Computed values

Ru4Cu3O12 (No. 204), wavelength: 633, thickness: 10; r²SCAN; colour coordinate b* -1; metric chroma (C*) 3; integrated solar absorptance A_sol of an optically flat surface 65 %; visible light transmittance of a film 10 nm thick 52 %; bandwidth of hyperbolic dispersion 0.00 eV; reflectivity difference ΔR between polarisations at λ = 633 nm 0 points